HSE run on monoclinic AlB5N6 (C2, #5), (100) surface, 4.0 Å film finished: calculated E_gap = 1.48 eV
r²SCAN run on tetragonal Ga4N3P (I-42m, #121), neutral vacancy on the N sublattice (site 1 of 2), 32-atom cell, from the pure elements finished: defect formation energy = 3.34 eV
r²SCAN run on La3Ag3Ga6AlIn2 (F222) finished: formation energy per atom = -0.57 eV atom⁻¹
GGA-PBEsol run on Mn (Pm-3n), (001) surface, 11.5 Å film (remark: doubtful) finished: surface energy σ = 3.16 J/m2
HSE run on VRu3Si2 (P4/mmm), (110) surface, 8.2 Å film (remark: doubtful) finished: workfunction = 4.71 eV
GGA-PBEsol run on monoclinic WAs2 (C2/m, #12), Zn substitutional on W, 1 in 12 finished: DOS near EF (about ±0.4 eV) = 0.394 states/eV per atom
HSE run on orthorhombic In2GaBAs4 (Pmm2, #25), C substitutional on As (next to 2 B), 1 in 16 (remark: doubtful: it includes the strain energy of another functional's geometry) finished: energy of substitution = 2.10 eV
GGA-PBEsol run on monoclinic Li2US3 (C2/m, #12), neutral vacancy on the Li sublattice (site 3 of 3), 36-atom cell finished: net spin magnetic moment per cell = 11 μ_B, largest atomic spin magnetic moment = 1.687 μ_B
r²SCAN+rVV10 run on cotunnite-type MnF2, (010) surface, 10.5 Å film (remark: not the ground state) finished: electron affinity (EA) = 3.29 eV
HSE run on cubic ScHfIrRh (F-43m, #216), neutral vacancy on the Rh sublattice, 32-atom cell finished: DOS near EF (about ±0.4 eV) = 0.422 states/eV per atom
PET-OMat-S (machine-learned potential) run on rhombohedral TlAgMnSnBr6 (R3, #146) finished: bulk modulus K = 24 GPa
r²SCAN run on Ba5Zn4Ga (P4/mmm), (110) surface, 5.6 Å film finished: mean NN distance = 3.256 Å, film thickness t from the outermost nuclear positions = 3.245 Å, shortest interatomic distance d_min = 3.228 Å
GGA-PBEsol run on tetragonal Ta4MoC4 (I4/m, #87), (100) surface, 13.8 Å film finished: surface energy σ = 2.95 J/m2
HSE12s run on HfAgZn (P-62m), (10-10) surface, 20.1 Å film (remark: doubtful: it includes the strain energy of another functional's geometry) finished: surface energy σ = 1.55 J/m2
r²SCAN run on GeSi5 (P21/m) finished: calculated E_gap = 0.74 eV
SOGGA run on Rb2MnCu2Te4, (110) film, about 8 Å thick (on the ordered crystal's own axes), with S for the outermost Te finished: net magnetic moment μ = 0.33 Bohr magnetons per atom
r²SCAN run on trigonal SnSi6C (P3m1, #156), Ge substitutional on Sn, 1 in 4 finished: a-axis lattice constant = 3.740 Å, length of lattice vector c = 12.51 Å, mean separation between the doped site and its nearest neighbour (NN) = 2.028 Å, volume change per atom = -1.272 %
r²SCAN run on PtPdV6Ge4 (Pm) finished: D_calc = 8.830 g/cm³, mean NN distance = 2.513 Å, a-axis lattice constant = 5.287 Å, unit-cell parameter b = 4.130 Å, length of lattice vector c = 7.755 Å, angle between the a and c axes of the conventional cell = 94.42 degrees
r²SCAN run on La2Pd3AgGe4 (P-4m2), neutral Pd vacancy (4-fold site), 30-atom cell finished: DOS near EF (about ±0.4 eV) = 0.453 states/eV per atom
GGA-PBEsol run on tetragonal Ti2Ni2CuAl5 (P4/mbm, #127) finished: mean atomic volume = 14.1 Å^3/atom
AM05 run on chalcopyrite CuBS2, Sn substitutional on B, 1 in 8 (remark: doubtful) finished: net spin magnetic moment per cell = 0.077 μ_B, largest atomic spin magnetic moment = 0.016 μ_B
GGA-PBEsol run on UAsS (P4/nmm), (001) surface, 7.9 Å film finished: workfunction = 3.73 eV
r²SCAN run on trigonal Na3MoCl6 (P-31c, #163), neutral vacancy on the Na sublattice (site 1 of 2), 40-atom cell (remark: doubtful: the run may have ended in a false, metastable or unconverged electronic or spin state) finished: calculated largest energy gap near the Fermi level = 1.669 eV, calculated energy gap between occupied and unoccupied states = 0.000 eV
r²SCAN run on monoclinic Sn5Te6 (C2/m, #12), P substitutional on Te (site 1 of 2), 1 in 18 finished: energy of substitution = 0.99 eV